First-principles data

crystal  case  theory  remark  isotropic ¹³C hyperfine coupling constant [MHz]  dipolar part of the ¹³C hyperfine interaction, (A∥ − A_iso)/2 [MHz]
4H-SiC  carbon divacancy (v_C–v_C), 4H polytype, charge +1, spin 1/2, on the hexagonal site of C and the quasi-cubic site of C, about Cs symmetry, nucleus: C with 4 Si at 1.88 to 1.89 Å, 4.69 Å from the atom with the most spin, mean of 2 alike  r²SCAN on HSE06 geometries  in a test radical the isotropic part was over 25% off the all-electron value  7.55  1.26